Computed values

GGA-PBEsol run on ordered Hf0.5Zr0.5N [P4/mmm, tetragonal], +3% biaxial strain in the (001) plane finished: lattice constant a = 3.296 Å, lattice constant c = 4.484 Å, density = 10.15 g/cm³, mean distance to the nearest neighbour = 2.242 Å, shortest distance from N to its first shell of neighbours = 2.242 Å, longest distance from N to its first shell of neighbours = 2.330 Å